| crystal | system | method | remark | result |
|---|---|---|---|---|
| thermal ALD of TiSi2 on Si-terminated C49-TiSi2(021) (axes a < c < b) from Ti(N(CH3)2)2Cl2, then SiH4 | doses: 10 Pa for 2 s then 100 Pa for 10 s, with 5 s purges | a mean-field microkinetic model on optB88-vdW//rev-vdW-DF2 (worse than guessing on published processes) | this model missed its lab check; growth from the precursor alone may be false; the model has no sink for the precursor's carbon, so any that stays limits growth; some by-products' volatility is assumed; self-limited growth, with solid Si3N4 favoured; the precursor alone deposits more if its residues can form a compound; not yet steady | net Si atom uptake per ALD cycle at 400 °C 0.38 atoms/nm²; net Ti atom uptake per ALD cycle at 400 °C 0.19 atoms/nm² |
| plasma-free ALD of ZrSi2 on the Si-terminated (021) face of ZrSi2 (axes ordered c < a < b) with alternating ZrBr4 and SiH3CH3 pulses, ZrBr4 first | doses: 10 Pa for 2 s then 100 Pa for 10 s, with 5 s purges | a mean-field microkinetic model on r²SCAN+rVV10//rev-vdW-DF2 (worse than guessing on published processes) | this model missed its lab check; saturation is unsure, as dense layers rebuild the surface; no growth of ZrSi2; that may be false, as this functional puts deposition too far uphill | net Si atom uptake per ALD cycle at 100 °C 0.00 atoms/nm²; net Zr atom uptake per ALD cycle at 100 °C 0.00 atoms/nm² |
| thermally activated ALD of TiSi on the (210) plane of TiSi terminated by silicon (cell edges a > c > b), dosing Ti(C6H6)2 and then SiH4 | doses: 10 Pa for 2 s then 100 Pa for 10 s, with 5 s purges | a mean-field microkinetic model on RPBE//rev-vdW-DF2 (worse than guessing on published processes) | this model missed its lab check; the model has no sink for the precursor's carbon, so any that stays limits growth; no growth of TiSi; that may be false, as this functional puts deposition too far uphill | net Si atom uptake per ALD cycle at 100 °C 0.00 atoms/nm²; net Ti atom uptake per ALD cycle at 100 °C 0.00 atoms/nm²; net Si atom uptake per ALD cycle at 200 °C 0.00 atoms/nm²; net Ti atom uptake per ALD cycle at 200 °C 0.00 atoms/nm²; net Si atom uptake per ALD cycle at 300 °C 0.00 atoms/nm²; net Ti atom uptake per ALD cycle at 300 °C 0.00 atoms/nm² |
| thermal ALD of Ti5Si3 on Si/Ti-terminated Ti5Si3(0001) using Ti(C6H6)2 and then SiH3CH3 | doses: 10 Pa for 2 s then 100 Pa for 10 s, with 5 s purges | a mean-field microkinetic model on rev-vdW-DF2 (worse than guessing on published processes) | this model missed its lab check; growth from the precursor alone may be false; the model has no sink for the precursor's carbon, so any that stays limits growth; no growth of Ti5Si3, with solid SiC favoured; that may be false, as this functional puts deposition too far uphill | net Si atom uptake per ALD cycle at 300 °C 0.00 atoms/nm²; net Ti atom uptake per ALD cycle at 300 °C 0.00 atoms/nm²; net Si atom uptake per ALD cycle at 400 °C 0.00 atoms/nm²; net Ti atom uptake per ALD cycle at 400 °C 0.00 atoms/nm² |